Computed values

intermetallic PtPd3In4 [R3], neutral palladium-on-indium antisite (Pd_In) (next to 6 In, 6 Pd and 1 Pt), 32-atom cell, from the pure elements / PBEsol (remark: doubtful) / formation energy 1.3 eV
Cs2LuAgCl6 (cesium lutetium silver chloride) [Fm-3m], neutral cesium-on-silver antisite (Cs_Ag), 40-atom cell, from the pure elements / PET-OMat-S (machine-learned potential) / formation energy -1.9 eV
CsCu3S2 (cesium copper sulfide) [P-3m1], neutral cesium vacancy (V_Cs), 36-atom cell, from the pure elements / r2SCAN / formation energy 3.5 eV
intermetallic Sc2ZrPd [P4/mmm], neutral palladium-on-zirconium antisite (Pd_Zr), 32-atom cell, from the pure elements / PET-OMAD-S (machine-learned potential) / formation energy -1.0 eV
ordered InP0.5As0.5 [Pca2_1], neutral phosphorus vacancy (V_P), 32-atom cell, from the pure elements / r2SCAN / formation energy 1.9 eV
intermetallic Ni2Cu4Al9 [P-3m1], neutral copper vacancy (V_Cu) (next to 8 Al and 3 Cu), 45-atom cell, from the pure elements / BLYP (remark: doubtful: it includes the strain energy of another functional's geometry) / formation energy 0.1 eV
Ga3AlN2Sb2 [P1], neutral antimony-on-gallium antisite (Sb_Ga) (site 6 of 6), 32-atom cell, from the pure elements / SCAN+rVV10 (remark: doubtful: it includes the strain energy of another functional's geometry) / formation energy 1.9 eV
ScRh3B2 (scandium rhodium boride) [P6/mmm], neutral scandium vacancy (V_Sc), 36-atom cell, from the pure elements / LDA (remark: doubtful: it includes the strain energy of another functional's geometry) / formation energy 4.1 eV
BiRu3O6 [R3], neutral H interstitial, 30-atom cell, from the pure elements / r2SCAN+D3(BJ) / formation energy 0.2 eV
tetragonal Ag2HgI4, neutral silver vacancy (V_Ag) (site 2 of 2), 35-atom cell, from the pure elements / r2SCAN / formation energy 1.0 eV
intermetallic ZrCuAl [P-6m2], neutral copper-on-aluminum antisite (Cu_Al), 36-atom cell, from the pure elements / PET-MAD-S 1.6 (machine-learned potential) / formation energy 0.9 eV
BaPdSn3 [I4mm], neutral Pd-on-Sn antisite (8-fold site), 25-atom cell, from the pure elements / r2SCAN+D3(BJ) (remark: doubtful: it includes the strain energy of another functional's geometry) / formation energy 0.7 eV
Cd3HgZn2Te6 (cadmium mercury zinc telluride) [P1], neutral tellurium vacancy (V_Te) (site 6 of 6), 36-atom cell, from the pure elements / PBEsol / formation energy 1.7 eV
Ta5Ni4P4 [P-1], neutral Ni vacancy, 26-atom cell, from the pure elements / HSE06 (remark: doubtful: it includes the strain energy of another functional's geometry) / formation energy 1.1 eV
ScZrPSe [R3m], neutral interstitial selenium (Se_i), 52-atom cell, from the pure elements / PET-OMat-S (machine-learned potential) / formation energy 2.8 eV
Sc4AsSb3 [Cmmm], neutral H interstitial, 32-atom cell, from the pure elements / HSE06 (remark: doubtful: it includes the strain energy of another functional's geometry) / formation energy 1.1 eV
Ag2CdSnSe4 (silver cadmium tin selenide) [Pm], neutral cadmium-on-tin antisite (Cd_Sn), 32-atom cell, from the pure elements / r2SCAN / formation energy 0.1 eV
intermetallic V2NiAu [P4/mmm], neutral vanadium-on-nickel antisite, 32-atom cell, from the pure elements / r2SCAN (remark: doubtful: the cells may be in different spin or electronic states, so their differences needn't come from the stated change) / formation energy 0.4 eV
CsRbHgF6 (cesium rubidium mercury fluoride) [P3m1], neutral interstitial rubidium (Rb_i), 27-atom cell, from the pure elements / r2SCAN+SOC / formation energy -3.5 eV
Cd7S2Te5 [R3m], neutral cadmium vacancy (V_Cd) (site 1 of 7), 42-atom cell, from the pure elements / r2SCAN+D3(BJ)-ATM (remark: doubtful: it includes the strain energy of another functional's geometry) / formation energy 3.1 eV
Li2TeI6, neutral lithium-on-tellurium antisite (Li_Te) in a sheet, 63-atom cell, from the pure elements / HSE06 (remark: doubtful: it includes the strain energy of another functional's geometry) / formation energy 1.1 eV
Y3O (yttrium oxide) [P6_322], neutral interstitial yttrium (Y_i), 24-atom cell, Y-rich / MS-B86bl (remark: doubtful: it includes the strain energy of another functional's geometry) / formation energy 2.8 eV
intermetallic V4W5 [I4/mmm], neutral vanadium-on-tungsten antisite (14-fold site), 27-atom cell, W-rich / PBEsol / formation energy 0.4 eV
ordered ZnSe0.4Te0.6 [Imm2], neutral lithium interstitial defect (Li_i), 30-atom cell, from the pure elements / PBEsol / formation energy 0.3 eV